Calculated properties

Within r2SCAN+rVV10, a loss peak (mostly the O-H stretch of OH bonded to Si) in the infrared difference spectrum (after less before, reacting groups only, field normal to the surface, 20 cm-1 line width) of the step O-SiMe3* + AlCl3 → O-AlCl2* + SiMe3Cl (earlier: SiMe3(NMe2) binds at O-H and loses NMe2 as HNMe2) on α-cristobalite SiO2(101) with 4.9 single silanols per nm² (1.6 nm² cell) (remark: such values missed their lab check in r2SCAN+rVV10; the product may have lower forms) is found to have a harmonic frequency of 3782 cm^-1.